First-principles data

wurtzite GaN in P63mc, interstitial Ru, in the lowest form on its migration path / GGA-PBEsol (remark: not checked against measurements) / lowest diagonal component of the elastic dipole tensor in its principal axes, for charge state +2 and a Fermi level at the valence band edge (positive if it swells the crystal): 7.2 eV / P2 (principal elastic dipole components ordered P1 ≤ P2 ≤ P3, positive = expansive), q = +2, EF = E_VBM: 21.0 eV / P_max(q = +2, EF = E_VBM), largest eigenvalue of the elastic dipole tensor (positive = expansion): 21.0 eV
beta-gallium(III) oxide in C2/m, no. 12, sodium atom occupying a gallium lattice site (Na_Ga), in its lowest form at each charge / HSEsol (remark: the supercell may bias an open shell's anisotropy; not checked against measurements) / lowest diagonal component of the elastic dipole tensor in its principal axes, for charge state -1 and a Fermi level at the valence band edge (positive if it swells the crystal): 7.3 eV / P2 (principal elastic dipole components ordered P1 ≤ P2 ≤ P3, positive = expansive), q = -1, EF = E_VBM: 10.8 eV / P_max(q = -1, EF = E_VBM), largest eigenvalue of the elastic dipole tensor (positive = expansion): 12.3 eV